Calculated properties

Task: estimate the HSE06 hybrid DFT result for the Be_{In}–V_{P} center in zinc-blende InP (ground-state structure at each charge state q).
Answer: ΔEf (q = +2, EF = E_VBM) at a hydrostatic volume change ΔV/V0 = -1.5% 21 meV, ΔEf (q = +2, EF = E_VBM) at a hydrostatic volume change ΔV/V0 = +1.5% -30 meV, change in defect formation energy at -2% biaxial strain in the (001) plane, most favorable orientation, charge state +2, Fermi level at the VBM 140 meV, change in defect formation energy at +2% biaxial strain in the (001) plane, most favorable orientation, charge state +2, Fermi level at the VBM 187 meV, formation energy at -1% strain under [110] uniaxial stress relative to the unstrained crystal, charge state +2, energetically most favourable orientation, Fermi level at the valence band maximum 92 meV and formation energy at +1% strain under [110] uniaxial stress relative to the unstrained crystal, charge state +2, energetically most favourable orientation, Fermi level at the valence band maximum 38 meV

Task: estimate the HSE06 hybrid DFT result for the N_{O}–Sn_{Ga} center in monoclinic InGaZnO4 (P2/m, no. 10) (ordered cations, at the O site with nearest neighbours 2 Ga + 2 Zn (d_avg = 2.03 Å), spin moment 1 μB in the +3 charge state and 0 μB in the +2 charge state) (remark: one charge is never the lowest (negative U); the pair isn't bound at some charges).
Answer: (3+/2+) triple donor level above the valence band 0.58 eV and (3+/2+) triple donor level below the conduction band 2.44 eV

Q: What does HSE06-D3(BJ)//r²SCAN+rVV10 give for the reaction O-AlH2(NMe3)* + H2O → O-AlH(OH)(NMe3)* + H2 (co-reactant's ligand exchange; following O-H* + AlH3(NMe3) → O-AlH2(NMe3)* + H2; the grafted Al is bonded to one O of the surface) on α-cristobalite SiO2(101) slab with 4.9 single Si–OH groups per square nanometer of surface (calculated in a cell of 1.63 square nanometers)?
A: The calculated E_gap (thin slab, incl. surface states, before reaction) is 6.48 eV, the E_HOMO − E_vac of the slab before the reaction step is -7.30 eV, the slab LUMO energy relative to vacuum before the reaction step is -0.82 eV, the calculated band gap Eg of the thin slab with surface states at the transition-state geometry is 5.60 eV, the calculated thin-slab band gap including surface states after the reaction and removal of any gaseous product is 7.05 eV and the vacuum-referenced highest occupied level of the reacted slab once any volatile product has desorbed is -7.87 eV.

Q: What does r²SCAN+rVV10 give for a shorted capacitor of monoclinic (P21/c) HfO2 (001) between O-ended IrO2(100) electrodes (8 cation planes thick, clamped to the polar phase's lattice, twofold axis a along the polar phase's long axis, rutile IrO2 strained to fit the film, abrupt single-domain model, at the narrower of its two interfaces) (remark: not checked against measurements; the electrode is strained by up to 5.1%; an electrode reconstructed; the film reconstructed here)?
A: The density of atomic contacts across the interface between film-side Hf and electrode-side Ir is 14.0 per nm², the shortest Hf(film)–Ir(electrode) distance is 2.76 Å and the mean interfacial bond length between film Hf and electrode Ir is 3.29 Å.

Task: estimate the rev-vdW-DF2 with HSE06 band edges result for Au_{i} in ζ-Nb2O5 (Δμi = 0 for all elements, relative to the elemental phases) (remark: a lower state may be missing; not checked against measurements).
Answer: defect formation energy at mid-gap 2.32 eV and lowest-formation-energy charge state at midgap 1 e

Q: What does DFT (PBEsol) give for wurtzite AlN co-doped with Be (12.5% of cation sites) and Hf (12.5% of cation sites) (cell relaxed to zero stress, single Al36Be6Hf6N48 SQS, all units switched together via the layered hexagonal phase) (remark: the same calculation in r2SCAN+rVV10 missed its lab check; real films switch at far lower fields)?
A: The intrinsic coercive field for forward switching, from the steepest slope of the energy path is 16.6 MV/cm and the Ec,int from the path's maximum slope, backward direction is 16.8 MV/cm.

Q: What does r²SCAN molecular dynamics give for one impact of a neutral 25 eV Cl atom on rearranged amorphous Si3N4 with NH2 and NH groups (incidence along the surface normal, lateral distance 1.12 Å to the N atom 4.2 Å below the top and 0.41 Å to the Si atom 5.2 Å below the top, slab temperature 0 K) (remark: not checked against measurements; one trajectory, not a mean; a learned potential made the glass)?
A: The relaxed Cl depth below the highest host atom (negative above), for the Cl that stays is 1.3 Å, the distance from the Cl that stays to the nearest H atom (after relaxing) is 2.25 Å, the number of unrestored bonds in the slab between the remaining atoms, after relaxing is 0.00 and the N_new, new bonds in the slab between remaining atoms after relaxing is 0.00.

Q: What does r2SCAN meta-GGA give for a Zn atom (bonded to 4 O; to 5 O without the defect; 2.27 Å from the defect) at an O vacancy holding one H (charge +1; as H on metal; the missing O was bonded to 1 Ga and 3 Zn; nearest metals Zn at 1.7 Å, Zn at 2.3 Å, Zn at 2.5 Å, Zn at 2.6 Å and Ga at 3.3 Å) in amorphous Ga-Zn oxide (Ga:Zn = 1:2) (remark: such values missed their lab check; a learned potential made the glass; includes a lasting rearrangement of the glass)?
A: The C_Q (e²qQ/h) of ⁶⁷Zn is 16.7 MHz and the electric-field-gradient (EFG) asymmetry η is 0.43.

Task: estimate the ωB97M-V/C-PCM//B3LYP-D4 result for Si–Si oxidation by HO2⁻(aq) in silicon modeled as the SiH(SiH3)2-SiH3 cluster (1 M etchant, 2 extra explicit solvent waters, competing path to the lowest found, oxidation in multiple steps) (remark: this method missed its lab check).
Answer: overall free-energy barrier ΔG‡ (25 °C, largest climb from the reactants or any earlier minimum) 50.5 kJ mol⁻¹

Q: What does r²SCAN ΔSCF on r²SCAN+rVV10 geometries give for a surface Si atom (bonded to O and 2 Si, and to O of the adsorbate; 1.4 Å below the adsorbate-free surface's top heavy atom) beside reacted HCHO (inserted into a surface Si-Si bond) on Si(100)-(2×1), with one OH and one H on each dimer, and every OH on the same side of the row (coverage 0.85 per nm²) (remark: the surface is metastable, as it has a lower form; other products may be lower)?
A: The Si 2p3/2 core ionization energy (relative to the vacuum level of the surface with no adsorbate, calibrated using one experimental peak) is 105.26 eV, the ΔEB(Si 2p3/2) relative to the substrate line is 1.69 eV, the initial-state contribution to the Si 2p3/2 core-level shift relative to the substrate peak is 0.90 eV and the core-hole screening contribution to the Si 2p3/2 BE shift relative to the substrate signal is 0.79 eV.

Task: estimate the HISS result for C interstitial near the nitrided SiO2/4H-SiC interface on the polar (0001) and (000-1) faces (0.6 Å into the amorphous SiO2 from interface 2, the C face, (000-1), of 4H-SiC against nitrided SiO2, bonded to 1 C + 3 Si at charge +2, bonded to 1 C + 2 Si at charge -4) (remark: one site in one model; shallow levels aren't counted; includes a wider rearrangement of the stack; the defect moves or rebonds away from this site; its depth differs with its charge).
Answer: q(EF = E_VBM), 4H-SiC 2 e and stable defect charge in the n-type limit (EF = E_CBM) of 4H-SiC -1 e

Task: estimate the BEEF-vdW on rescaled rev-vdW-DF2 geometries result for outward migration of nitrogen at the Mo(321) stepped surface (5.4 N/nm² adlayer (3 per cell), initial state: weakest-bound atom at its most stable site up to 2.15 Å deep, final state: at its most stable surface site, others adsorbed throughout) (remark: not checked against measurements; a whole plane shifted sideways, so it may depend on the slab's size; the highest saddle may be that of a move along the surface; the saddle leads to a state with another adatom moved; not the effective barrier, as the route passes a lower minimum that would trap the atom).
Answer: transition-state energy relative to the initial state, excluding zero-point energy 0.49 eV

Q: What does rev-vdW-DF2 give for dissociation of adsorbed HBr into Br and H on the mixed Mo/Si-terminated (110) surface of tetragonal MoSi2 (remark: not checked against measurements)?
A: The reaction energy at infinite separation of the adsorbed species is -1.25 eV.

Q: What does HSE06 hybrid DFT give for Zr_{Zn} in tetragonal ordered Mg0.5Zn0.5Se (P-4m2, no. 115) (chemically ordered alloy)?
A: The zero-phonon line (ZPL) for hole capture at q = +1 is 1.55 eV, the reorganisation energy λ for hole capture by a centre of charge +1 is 0.39 eV, the mean energy of the phonons coupled to hole capture by a centre of charge +1 is 29 meV, the Huang–Rhys factor (lower bound) for hole capture in the +1 charge state is 13.4, the ΔEb (classical, nonradiative hole capture, q = +1) is 0.87 eV and the PL peak position for radiative hole capture by the +1 charge state is 1.16 eV.

Q: What does HSE06 hybrid DFT give for Ta_{i} in tetragonal ordered In0.5Al0.5P (P-4m2, no. 115) (remark: a lower state may be missing; this method missed its lab check on levels)?
A: The zero-phonon line (ZPL) for hole capture at q = +1 is 1.15 eV, the reorganisation energy λ for hole capture by a centre of charge +1 is 0.16 eV, the mean energy of the phonons coupled to hole capture by a centre of charge +1 is 38 meV, the Huang–Rhys factor (lower bound) for hole capture in the +1 charge state is 4.2, the ΔEb (classical, nonradiative hole capture, q = +1) is 1.52 eV and the PL peak position for radiative hole capture by the +1 charge state is 0.99 eV.

Task: estimate the r²SCAN on HSE06 geometries result for the Mg_{Si}–Sc_{Si} center in 4H-SiC (4H polytype, charge -1, spin 1, on the hexagonal site of Si and the quasi-cubic site of Si, about C1 symmetry, nucleus: C with 2 Si at 1.80 to 1.81 Å, 1 Mg at 2.09 Å and 1 Sc at 2.10 Å, with the most spin) (remark: the ground state is unsure; in a test radical the isotropic part was over 25% off the all-electron value).
Answer: isotropic HFCC for ¹³C 43.9 MHz and dipolar ¹³C hyperfine coupling constant T (A∥ = a_iso + 2T) 27.2 MHz